formula  system  theory  remark  result
Ti(OiPr)4 adsorbed on Si0.5Ge0.5(100)-(2×1), with one H on each dimer atom  molecularly adsorbed at 0.41 per nm²  rev-vdW-DF2//r2SCAN+rVV10  not checked against measurements; one random arrangement of the alloy  E_ads (negative for stable adsorption) -0.72 eV
AsH3 adsorbed on silanol-terminated α-quartz SiO2(0001), 9.7 geminal Si–OH nm⁻²  molecularly adsorbed at 0.70 per nm²  HSE06-D3//r2SCAN+rVV10  the same calculation in r2SCAN+rVV10 missed its lab check  E_ads (negative for stable adsorption) -0.27 eV
TiCl4-adsorbed hydroxylated m-ZrO2 (-111) surface, 4.5 bridging OH groups/nm²  molecularly adsorbed at 0.75 per nm²  HSE06-D3//r2SCAN+rVV10  not checked against measurements; a bond of the surface opens  E_ads (negative for stable adsorption) -3.32 eV
SiMe3(OMe) adsorbed on amorphous HfO2 with 6.7 OH per nm²  molecularly adsorbed at 0.84 per nm²  RPA+rSE@PBEsol//r2SCAN+rVV10  not checked against measurements; one small patch, and a learned potential made the glass  E_ads (negative for stable adsorption) -1.28 eV
atomic F adsorbed on bare monoclinic WO3(001)  coverage 0.92 per nm²  r2SCAN+rVV10  not checked against measurements; a self-trapped state could be lower; the gap nearly closes, so it's sensitive to the cell and method  E_ads (negative for stable adsorption) -1.69 eV; E(adsorbate/surface) − E(surface) − ½E(F2) -0.83 eV
BHI2 on Mo(110)  -  r2SCAN+rVV10//rev-vdW-DF2  the same calculation in rev-vdW-DF2 missed its lab check; some starts fell apart, so it may be short-lived  adsorption energy (negative values indicate binding) -1.55 eV; formation energy w.r.t. HI(g) + BH3(g) + H2(g) -2.80 eV
Mo(NMe2)4 adsorbed on TiN(111), with a full layer of NH in the places of the next N  molecularly adsorbed at 1.08 per nm²  rev-vdW-DF2  not checked against measurements; an idealized termination  E_ads (negative for stable adsorption) -0.64 eV
HCl at the mono-H-terminated Ge(110) surface, one H per topmost Ge  molecularly adsorbed at 0.74 per nm²  r2SCAN+rVV10  not checked against measurements  E_ads (negative for stable adsorption) -0.15 eV
(1,5-cyclooctadiene)dimethylplatinum adsorbed on bare Cu(111)  coverage 1.14 per nm², intact  rev-vdW-DF2  the same calculation in r2SCAN+rVV10 missed its lab check  E_ads (negative for stable adsorption) -0.84 eV
HfBr4 adsorbed on the Ru(0001)(2×2)-O surface with O in hcp hollows at 1/4 ML  molecularly adsorbed at 0.99 per nm²  rev-vdW-DF2  not checked against measurements; partly dissociated, with a bond stretched by over 18%; a bond of the surface opens  E_ads (negative for stable adsorption) -2.99 eV
EtSH adsorbed on β-Si3N4(0001) with 6.0 NH2 and 6.0 NH per nm²  molecularly adsorbed at 0.67 per nm²  RPA@PBEsol//r2SCAN+rVV10  not checked against measurements  E_ads (negative for stable adsorption) -0.30 eV
SiI4 adsorbed on Si(100)-(2×1), with one Cl on each dimer atom  coverage 0.85 per nm², intact  rev-vdW-DF2//r2SCAN+rVV10  not checked against measurements  E_ads (negative for stable adsorption) -0.38 eV
HfCp2Me2 adsorbed on W(110), with half a layer of O in threefold hollows (2×1)  molecularly adsorbed at 0.88 per nm²  rev-vdW-DF2  not checked against measurements; at best metastable, as a reacted form is lower in r2SCAN+rVV10  E_ads (negative for stable adsorption) -1.12 eV
XeF2 on clean anatase TiO2(101)  molecularly adsorbed at 0.86 per nm²  HSE06-D3//r2SCAN+rVV10  not checked against measurements; at best metastable, as a reacted form is lower in r2SCAN+rVV10  E_ads (negative for stable adsorption) -0.85 eV
HexSH adsorbed on bare β-Mo2N(001)  molecularly adsorbed at 0.69 per nm²  r2SCAN+rVV10  this method missed its lab check; the surface is metastable, as it has a lower form; at best metastable, as a reacted form is lower in r2SCAN+rVV10  E_ads (negative for stable adsorption) -1.80 eV
Si-terminated hexagonal MoSi2(10-11) with adsorbed MoCl5  -  rev-vdW-DF2  this method missed its lab check; the surface itself rearranges  adsorption energy (negative values indicate binding) -3.06 eV; E_form (ref. Mo(s), HCl(g), H2(g)) -3.73 eV